Computed values

Task: estimate the HSE06//r2SCAN+rVV10 result for a single Na atom adsorbed on clean InP(110) (remark: the same calculation in r2SCAN+rVV10 missed its lab check on barriers).
Answer: adatom migration barrier for hopping in the second most favorable direction 0.601 eV

Q: What does RPBE give for a single B atom adsorbed on Ru(10-10) (remark: the same calculation in r2SCAN+rVV10 missed its lab check on barriers; the program warned about an electronic state; the slab's magnetism may be an artefact)?
A: The adatom migration barrier for hopping in the second most favorable direction is 0.991 eV.

Task: estimate the RPBE result for a single Al adatom on Cu(110) under 3% of biaxial compression (remark: not checked against measurements; the adatom is metastable, as it's lower once it enters or rearranges the surface).
Answer: adatom migration barrier for hopping in the second most favorable direction 1.070 eV and E_exch, barrier for swapping with a top-layer atom 0.102 eV

Q: What does r2SCAN+rVV10 give for a single Sn atom adsorbed on bare Si(100) in the p(2×2) asymmetric-dimer reconstruction (remark: this method missed its lab check on barriers; the search for paths was incomplete; probably depends on the cell's size; assumes that the spin changes freely along the path)?
A: The adatom migration barrier for hopping in the second most favorable direction is 0.460 eV.